Computed values

Task: estimate the RPBE//rev-vdW-DF2 result for SiHCl$_3$ on Si-terminated CoSi$_2$(111) with 3.6 preadsorbed CO per nm² (1.12 nm² cell) (remark: the same calculation in rev-vdW-DF2 missed its lab check on clean surfaces).
Answer: adsorption energy (negative if bound) 0.35 eV and change in adsorption energy from the clean surface (positive if weaker) 0.13 eV

Task: estimate the r²SCAN result for In$_2$O$_3$ (cubic, Ia-3) with a substitutional Sc content of 4.8×10²⁰/cm³ (1.56% of In lattice sites) (periodic array of neutral dopants, site beside 6 O, at the undoped r2SCAN lattice, site symmetry 2) (remark: not checked against measurements; another form is close in energy, and other methods may prefer it).
Answer: linear lattice strain per dopant density -0.84 Å³ and calculated change in the band gap from the dopants' lattice strain alone 0.007 eV